Crystal  Case  Method  Remark  Result
amorphous InGaZnO4 (cooled at 270 K/ps)  O atom (bonded to 3 In and 1 Ga; 3.85 Å from the defect) at an O vacancy holding one H (charge -1; as H on metal; the missing O was bonded to 1 In, 1 Ga and 2 Zn; nearest metals Zn at 1.8 Å, In at 2.0 Å, Ga at 2.2 Å, Zn at 2.3 Å and In at 3.4 Å)  HSE06 on r2SCAN geometries  such values missed their lab check; a learned potential made the glass; it may ionize in a larger cell; metals trap two of the electrons, and in HSE06 such forms are almost never as stable as charge +1; includes a lasting rearrangement of the glass; the sign means little, as η is near 1  ¹⁷O QCC (C_Q) 2.87 MHz
amorphous In-Ga-Zn oxide (In:Ga:Zn = 1:2:1)  O atom (bonded to 1 In and 3 Zn; 2.46 Å from the defect) at an O vacancy holding two H (charge +2; as one H on metal and a hydroxyl; the missing O was bonded to 1 In, 2 Ga and 1 Zn; nearest metals Ga at 1.7 Å, Ga at 2.2 Å, In at 2.4 Å, Zn at 2.5 Å and Zn at 3.6 Å)  DFT (r2SCAN)  such values missed their lab check; a learned potential made the glass  ¹⁷O QCC (C_Q) 1.47 MHz; asymmetry parameter of the nuclear quadrupole interaction 0.79
amorphous indium gallium zinc oxide with an atomic ratio of In:Ga:Zn = 3:1:2  O atom (bonded to 1 In, 1 Ga and 1 Zn; 3.95 Å from the defect) at an O vacancy (charge 0; the missing O was bonded to 3 In and 1 Zn; nearest metals Zn at 1.5 Å, In at 2.0 Å, In at 2.4 Å, In at 2.7 Å and In at 3.4 Å)  DFT (r2SCAN)  such values missed their lab check; a learned potential made the glass; includes a lasting rearrangement of the glass  ¹⁷O QCC (C_Q) -4.78 MHz; asymmetry parameter of the nuclear quadrupole interaction 0.79
glassy In<sub>2</sub>O<sub>3</sub>  O atom (bonded to 4 In; 3.52 Å from the defect) at an O vacancy (charge 0; the missing O was bonded to 4 In; nearest metals In at 2.0 Å, In at 2.0 Å, In at 2.4 Å, In at 2.7 Å and In at 4.0 Å)  LAK on r2SCAN geometries  such values missed their lab check; a learned potential made the glass; it may ionize in a larger cell  ¹⁷O QCC (C_Q) -2.25 MHz
a-GaZnO (Ga:Zn = 1:5)  O atom (bonded to 1 Ga and 2 Zn at 1.81 to 1.96 Å), defect-free, quenched sample 2  LAK on r2SCAN geometries  such values missed their lab check; a learned potential made the glass  ¹⁷O QCC (C_Q) 4.60 MHz
amorphous indium gallium zinc oxide with an atomic ratio of In:Ga:Zn = 1:1:2  O atom (bonded to 2 In and 1 Zn at 1.92 to 2.12 Å), defect-free, quenched sample 2  DFT (r2SCAN)  such values missed their lab check; a learned potential made the glass  ¹⁷O QCC (C_Q) 4.25 MHz; asymmetry parameter of the nuclear quadrupole interaction 0.44
a-InZnO (In:Zn = 2:1)  O atom (bonded to 4 In at 2.19 to 2.22 Å), defect-free, quenched sample 2  LAK on r2SCAN geometries  such values missed their lab check; a learned potential made the glass  ¹⁷O QCC (C_Q) -1.68 MHz
amorphous In-Zn oxide (In:Zn = 1:3)  O atom (bonded to 1 In and 3 Zn at 1.98 to 2.14 Å), defect-free, quenched sample 4  r2SCAN with semicore states  such values missed their lab check; a learned potential made the glass  ¹⁷O QCC (C_Q) -2.41 MHz
amorphous indium gallium zinc oxide with an atomic ratio of In:Ga:Zn = 3:1:1  O atom (bonded to 3 In and 1 Zn; 3.89 Å from the defect) at interstitial H (charge -1; as a hydroxyl; nearest metals In at 2.7 Å, In at 2.8 Å, In at 2.9 Å, In at 3.0 Å and Zn at 3.1 Å)  HSE06 on r2SCAN geometries  such values missed their lab check; a learned potential made the glass; metals trap two of the electrons, and in HSE06 such forms are almost never as stable as charge +1; includes a lasting rearrangement of the glass  ¹⁷O QCC (C_Q) 2.63 MHz
amorphous In-Ga-Zn oxide (In:Ga:Zn = 1:1:4)  O atom (bonded to 2 In, 1 Ga and 1 Zn; 2.82 Å from the defect) at interstitial H (charge +1; as a hydroxyl; nearest metals Ga at 2.4 Å, Zn at 2.6 Å, In at 2.6 Å, Ga at 3.1 Å and Ga at 3.5 Å)  DFT (r2SCAN)  such values missed their lab check; a learned potential made the glass  ¹⁷O QCC (C_Q) 3.37 MHz; asymmetry parameter of the nuclear quadrupole interaction 0.75
a-InGaO (In:Ga = 1:2)  O atom (bonded to 3 Ga at 1.87 to 1.99 Å), defect-free, quenched sample 2  HSE06 on r2SCAN geometries  such values missed their lab check; a learned potential made the glass  ¹⁷O QCC (C_Q) 3.70 MHz
amorphous In-Ga oxide (In:Ga = 3:1)  O atom (bonded to 4 In at 2.10 to 2.32 Å), defect-free, quenched sample 2  HSE06 on r2SCAN geometries  such values missed their lab check; a learned potential made the glass  ¹⁷O QCC (C_Q) 4.02 MHz
amorphous indium gallium zinc oxide with an atomic ratio of In:Ga:Zn = 5:1:3  O atom (bonded to 3 In and 1 Zn; 3.26 Å from the defect) at an O vacancy holding two H (charge +2; as one H on metal and a hydroxyl; the missing O was bonded to 3 In and 1 Zn; nearest metals In at 2.1 Å, In at 2.1 Å, In at 2.6 Å, Zn at 2.7 Å and In at 3.6 Å)  HSE06 on r2SCAN geometries  such values missed their lab check; a learned potential made the glass; includes a lasting rearrangement of the glass  ¹⁷O QCC (C_Q) -2.26 MHz
amorphous indium gallium zinc oxide with an atomic ratio of In:Ga:Zn = 1:3:2  O atom (of a hydroxyl; neighbours Ga at 1.91 Å (which has 4 O), Ga at 1.95 Å (4 O); H at 0.993 Å; 0.99 Å from the defect) at interstitial H (charge +1; as a hydroxyl; nearest metals Ga at 2.4 Å, Ga at 2.5 Å, Ga at 2.5 Å, Ga at 2.7 Å and In at 3.2 Å)  LAK on r2SCAN geometries  such values missed their lab check; a learned potential made the glass  ¹⁷O QCC (C_Q) 6.40 MHz; asymmetry parameter of the nuclear quadrupole interaction 0.44
amorphous In-Ga-Zn oxide (In:Ga:Zn = 2:1:2)  O atom (bonded to 1 In, 1 Ga and 1 Zn; 2.74 Å from the defect) at interstitial H (charge +1; as a hydroxyl; nearest metals Ga at 2.3 Å, Zn at 2.4 Å, Ga at 2.5 Å, Ga at 2.9 Å and In at 3.3 Å)  HSE06 on r2SCAN geometries  such values missed their lab check; a learned potential made the glass; includes a lasting rearrangement of the glass  ¹⁷O QCC (C_Q) 4.73 MHz
amorphous indium gallium zinc oxide with an atomic ratio of In:Ga:Zn = 2:2:1  O atom (bonded to 1 In and 2 Ga at 1.81 to 2.13 Å), defect-free, quenched sample 6  HSE06 on r2SCAN geometries  such values missed their lab check; a learned potential made the glass  ¹⁷O QCC (C_Q) 5.64 MHz